Computed values

Al2BAs3 (P3m1), neutral Al vacancy (site 1 of 2), 24-atom cell
functional: r2SCAN meta-GGA
remark: doubtful
net spin moment of the cell: 0.214 μB
largest spin moment on one atom: 0.021 μB